Simulation summary

- tetragonal CdGe2P4Zn [#82], H_i defect: HSE06 hybrid DFT transition level above valence band (+1/-1) 1.39 eV, transition level below conduction band (+1/-1) 0.46 eV
- monoclinic RbTaO3 [C2/m], Mo on Ta's site, site 4i at 0.26 0 0.7: HSE06 hybrid DFT transition level above valence band (+1/0) 2.98 eV, transition level below conduction band (+1/0) 2.15 eV, transition level above valence band (0/-1) 4.14 eV, transition level below conduction band (0/-1) 0.99 eV
- orthorhombic Ag2GeS4Sn [#31], V_Ag defect: DD-RSH-CAM transition level above valence band (0/-1) 0.03 eV, transition level below conduction band (0/-1) 2.31 eV
- monoclinic ZrO2 [P21/c], Cl on O's site next to Y on Zr's site: PBE0 transition level above valence band (0/-1) 5.34 eV